PET-OMAD-S (machine-learned potential) gives MgBePb2As4 in I-4 an isotropic shear modulus μ (Hill approximation) of 19.82 GPa, a polycrystalline Young's modulus (Hill) of 52.41 GPa, a C11 of 63.33 GPa, a C12 of 40.31 GPa, a C13 of 41.04 GPa and a C33 of 71.89 GPa. DFT (PBEsol) predicts that CaPbCdO2Br2 in Cm has an isotropic shear modulus μ (Hill approximation) of 16.26 GPa, a polycrystalline Young's modulus (Hill) of 43.22 GPa, a VRH Poisson's ratio of 0.329, a v_L (polycrystal) of 3.236 km/s and a transverse elastic wave velocity in the polycrystal of 1.633 km/s. PET-OMAD-S (machine-learned potential) gives HfNb3V2N6 in P3m1 an isotropic shear modulus μ (Hill approximation) of 158.6 GPa, a polycrystalline Young's modulus (Hill) of 403.2 GPa, a C11 of 509.4 GPa, a C12 of 182.6 GPa, a C13 of 176.6 GPa and a C33 of 551.6 GPa. DFT (PBEsol) gives Al2Ge2O7 in C2/m an isotropic shear modulus μ (Hill approximation) of 73.48 GPa, a polycrystalline Young's modulus (Hill) of 192.7 GPa, a VRH Poisson's ratio of 0.311, a v_L (polycrystal) of 7.847 km/s and a transverse elastic wave velocity in the polycrystal of 4.106 km/s. SevenNet-0 (machine-learned potential) predicts that TaS2F in Imma has an isotropic shear modulus μ (Hill approximation) of 42.12 GPa, a polycrystalline Young's modulus (Hill) of 108.9 GPa, a VRH Poisson's ratio of 0.293, a v_L (polycrystal) of 5.576 km/s, a transverse elastic wave velocity in the polycrystal of 3.018 km/s and an elastic Debye temperature θ_D of 349.1 K. PET-OMAD-S (machine-learned potential) predicts that Cu2ZnPbS4 in I-42m has an isotropic shear modulus μ (Hill approximation) of 24.43 GPa, a polycrystalline Young's modulus (Hill) of 65.60 GPa, a C11 of 89.77 GPa, a C12 of 59.62 GPa, a C13 of 60.08 GPa and a C33 of 86.11 GPa. PET-OMat-S (machine-learned potential) gives Mg2Cd2ZnTe5 in R3m an isotropic shear modulus μ (Hill approximation) of 13.02 GPa, a polycrystalline Young's modulus (Hill) of 34.79 GPa, a C11 of 55.63 GPa, a C12 of 26.65 GPa, a C13 of 22.77 GPa and a C33 of 62.46 GPa. DFT (PBEsol) predicts that Sn2GeSi5 in P-42m has an isotropic shear modulus μ (Hill approximation) of 45.57 GPa, a polycrystalline Young's modulus (Hill) of 113.0 GPa, a C11 of 116.8 GPa, a C12 of 49.87 GPa, a C13 of 49.89 GPa and a C33 of 119.0 GPa.